We ran LDA on a thin film exposing the (100) face of HgS$_2$Zn (thickness ≈ 10 Å, indices referred to the ordered cell) and found that its theoretical energy band gap is 1.19 eV.
When bulk NiO4W (wolframite, P2/c) is measured, the band gap is 2.97 eV. When the NiO$_4$W(110) surface (P2/c) (slab thickness = 3.5 Å) is calculated with PBEsol+DMFT (remark: not the ground state), the theoretical energy band gap is 2.42 eV.
When Cl$_8$Hf$_3$Zr (Cm) is calculated with DD-PBE0, the theoretical energy band gap is 1.31 eV.
Measurements on bulk Cu2O (Pn-3m) find a band gap of 2.17 eV (300 K, direct). When the Cu$_2$O(311) surface (Pn$\bar{3}$m) (slab thickness = 6.4 Å) is calculated with HISS, the theoretical energy band gap is 2.38 eV.
When the C$_2$Ga$_2$TaV$_3$(11$\bar{2}$0) surface (P3m1) (slab thickness = 4.4 Å) is calculated with PBEsol, the theoretical energy band gap is 0.00 eV.
When Ag$_4$Br$_8$CdHg (Amm2) is calculated with r2SCAN, the theoretical energy band gap is 1.61 eV.
When the (100) surface of K2LiScCl6 (I4/m) (3.4 Å film) is calculated with HSE06, the theoretical energy band gap is 3.74 eV.
We ran HISS on a thin film exposing the (001) face of AgInSr$_3$ (~11 Å thick ({110} of the parent tetragonal lattice)) and found that its theoretical energy band gap is 0.00 eV.
We ran r2SCAN on Ba$_2$Br$_2$HgO$_2$ (C2/m) and found that its theoretical energy band gap is 3.93 eV.
We ran HSE06 on the Al$_2$As$_6$Ga$_3$In(100) surface (C2) (slab thickness = 6.1 Å) and found that its theoretical energy band gap is 0.92 eV.
We ran HSE06 on a thin film exposing the (010) face of AuSe$_3$SrY (thickness: approx. 8 Å, indexing: ordered cell, substitution: S for outermost Se) and found that its theoretical energy band gap is 2.86 eV.
We ran HSE06 on the CO$_3$Sr(010) surface (P2$_1$/m) (slab thickness = 7.6 Å) and found that its theoretical energy band gap is 5.44 eV.
When KPZn (P6$_3$/mmc) is calculated with GAM, the theoretical energy band gap is 1.17 eV.
We ran r2SCAN on a 2D form of SeTeZr (P6$_3$mc) (5 ML) (remark: doubtful: the gap is so narrow that the bands may be crossed or inverted) and found that its theoretical energy band gap is 0.03 eV.
We ran PBEsol+DMFT on TiMnPd6Zn8 (I4/mmm) and found that its theoretical energy band gap is 0.00 eV.
We ran HSE06 on the (100) surface of AgCuIn2Te4 (I-42m) (12.6 Å film) and found that its theoretical energy band gap is 0.92 eV.
When As$_8$IrPd$_3$ (R$\bar{3}$) is calculated with HISS, the theoretical energy band gap is 0.00 eV.
When the GeOZr$_3$(100) surface (Cmcm) (slab thickness = 7.0 Å) is calculated with EV93, the theoretical energy band gap is 0.00 eV.
We ran vdW-DF-cx on the F$_3$Tl(010) surface (Pnma) (slab thickness = 3.5 Å) and found that its theoretical energy band gap is 2.52 eV.
We ran MGGAC on GeO$_2$Sc$_2$ (I4/mmm) and found that its theoretical energy band gap is 0.00 eV.
We ran HSE06 on the In$_5$Ir$_2$(001) surface (C2/c) (slab thickness = 3.8 Å) and found that its theoretical energy band gap is 0.00 eV.
When the BiHfZr(001) surface (Pnma) (slab thickness = 14.2 Å) is calculated with r2SCAN, the theoretical energy band gap is 0.00 eV.
We ran EV93 on Al$_2$Cu$_4$Ni (R3m) and found that its theoretical energy band gap is 0.00 eV.
We ran LDA on MnTe2 (P-3m1) and found that its theoretical energy band gap is 0.00 eV.